Calculated properties

We ran GFN1-xTB (tight binding) on Mo3SeS5 (Cm, No. 8) (remark: doubtful: it relaxed to a cell whose proportions differ from the given one's by over 8%) and found that its effective mass of electrons is 0.84 m0.
When the (100) surface of CoNiGeSi (P21) (13.5 Å film) is calculated with PBE, the electronic DOS in a window of about ±0.2 eV centered on the Fermi energy is 0.526 states/eV per atom.